First-principles data

At the r2SCAN + T-matrix and Boltzmann transport level, a Hf substitutional on C in 4H-carborundum (4H structure, Hf relaxed to an interstitial-like position next to the vacant hexagonal carbon site, defect charge +2, 1×10²⁰ defects per cm³, excluding scattering by free carriers, mean over crystal directions) (remark: this method missed its lab check on dopants that give free carriers; the defect's scattering is probably a little low) shows a lattice thermal conductivity at 200 K of 136 W/(m K), a lattice thermal conductivity at 400 K of 75.9 W/(m K) and a lattice thermal conductivity at 600 K of 57.7 W/(m K). According to PBEsol (partly with r2SCAN force constants) + T-matrix and Boltzmann transport, a Mo interstitial defect in carbon (Fd$\bar{3}$m) (neutral point defects, number density 1·10²⁰ cm⁻³) (remark: the same calculation in r2SCAN missed its lab check; from a small supercell, whose images affect the defect strongly) has a lattice thermal conductivity at 200 K of 639 W/(m K), a lattice thermal conductivity at 400 K of 365 W/(m K) and a lattice thermal conductivity at 600 K of 328 W/(m K). According to HSE06 (partly with r2SCAN force constants) + T-matrix and Boltzmann transport, substitutional Te in elemental silicon-I (q = +1, 1 unpaired spin, defect density 1e20 cm⁻³, without phonon-carrier scattering) (remark: the same calculation in r2SCAN missed its lab check on dopants that give free carriers; leaves out scattering by the defect's spin or reorientation; from a small supercell, whose images affect the defect strongly) has a lattice thermal conductivity at 200 K of 87.7 W/(m K), a lattice thermal conductivity at 400 K of 52.4 W/(m K) and a lattice thermal conductivity at 600 K of 38.5 W/(m K). According to HSE06 (partly with r2SCAN force constants) + T-matrix and Boltzmann transport, a Mo substitutional on Al in wurtzite aluminium nitride (q = +3, defect density 1×10²⁰ cm⁻³, without phonon-carrier scattering, orientational average) (remark: the same calculation in r2SCAN missed its lab check on dopants that give free carriers; the defect's scattering is probably a little low; from a small supercell, whose images affect the defect strongly) has a lattice thermal conductivity at 200 K of 172 W/(m K), a lattice thermal conductivity at 400 K of 95.5 W/(m K) and a lattice thermal conductivity at 600 K of 70.4 W/(m K). According to PBEsol (partly with r2SCAN force constants) + T-matrix and Boltzmann transport, a N substitutional on O in IGZO (R3m) (orientationally averaged, ordered configuration, Ga3Zn1-coordinated O site, defect charge -1, 1×10²⁰ defects per cm³, scattering by free carriers not included) (remark: the same calculation in r2SCAN missed its lab check on dopants that give free carriers; the defect's scattering is probably a little low; the real, disordered material conducts heat much less well) has a lattice thermal conductivity at 200 K of 38.4 W/(m K), a lattice thermal conductivity at 400 K of 15.7 W/(m K) and a lattice thermal conductivity at 600 K of 9.82 W/(m K). At the r2SCAN + T-matrix and Boltzmann transport level, H on O's site in monoclinic HfO2 (P21/c) (threefold O site, charge -1, H relaxed off the site, no free-carrier scattering, 1e20 defects/cm³, averaged over directions) (remark: this method missed its lab check on dopants that give free carriers; the defect's scattering is probably a little low; the change in the bonds probably reaches beyond the atoms calculated; the host's anharmonic force constants fit less well than usual) shows a lattice thermal conductivity at 200 K of 14.3 W/(m K), a lattice thermal conductivity at 400 K of 7.80 W/(m K) and a lattice thermal conductivity at 600 K of 5.56 W/(m K).